Calculated properties

HSE06 predicts that FeB-type TiSi (space group Pnma) (+4.5% shear strain between [010] and [001]) has a theoretical E<sub>g</sub> of 0.00 eV. When unstrained TiSi (Pnma) is measured, the band gap is 0 eV (metallic, no gap). r2SCAN predicts that Pt<sub>3</sub>CuAl<sub>2</sub> (space group P3m1) has a stiffness matrix element C33 of 332.3 GPa, a stiffness matrix element C44 of 56.02 GPa, a Poisson's ratio (Voigt–Reuss–Hill average) of 0.364, a longitudinal sound speed in the polycrystalline material of 4.354 km/s, a polycrystalline shear wave velocity of 2.011 km/s and a θ<sub>D</sub> from elastic constants of 276.6 K. PBEsol predicts that LiGaCl<sub>3</sub>Br (space group P1) has an incompressibility of 5 GPa. BKS (force field) predicts that beta-tridymite SiO<sub>2</sub> (space group P6<sub>3</sub>/mmc) (sheared by +2.25% between the [11-20] and [0001] axes) has an E(ε) − E(0) of 1.257 meV per atom and a τ of 1.057 GPa.